Computed values

| compound | system | functional | remark | activation barrier from the separately adsorbed reactants [eV] |
|---|---|---|---|---|
| the reaction CHC(O)CC(O)O* + O* → CC(O)CC(O)O* + OH* on Ir(100) | - | rev-vdW-DF2 | this method missed its lab check; a lower minimum lies just before the saddle | 0.70 |
| the reaction SiCH3* + H* → CH4* + Si* on Pt(111) | - | RPBE//rev-vdW-DF2 | - | 2.18 |
| elementary step cyclo[CCHCHCHCHCH]* + O* -> cyclo[CCCHCHCHCH]* + OH* on the Rh(100) surface | - | RPBE//rev-vdW-DF2 | - | 0.93 |
| MoCl$_{5}$* + B* → MoCl$_{4}$* + BCl* over Mo(321) at an B precoverage of 16.2 per nm² | surface cell area 1.11 nm² | optB88-vdW//rev-vdW-DF2 | the same calculation in rev-vdW-DF2 missed its lab check on clean surfaces' barriers; it may split as it lands; the search may have missed a lower arrangement of the layer | 0.67 |
| reaction Ru(C6H6)(chd)* + O* → Ru(chd)* + cyclo[CH(O)CHCHCHCHCH]* on Ru(10-11) | chd: 1,3-cyclohexadiene | RPBE//rev-vdW-DF2 | only an estimate, as no saddle converged | 1.15 |
| elementary reaction Al(CH$_{3}$)$_{2}$ClF(ads) + ZrF$_{3}$(ads) → Zr(CH$_{3}$)F$_{3}$(ads) + Al(CH$_{3}$)ClF(ads) on the Al-terminated (110) surface of ZrAl$_{3}$ (D0_23) | - | r2SCAN+rVV10//rev-vdW-DF2 | the same calculation in rev-vdW-DF2 missed its lab check; the saddle is only one stage's, and another may be higher; the barrier may be too low, as DFT didn't follow the whole path; DFT didn't follow the whole path | 0.88 |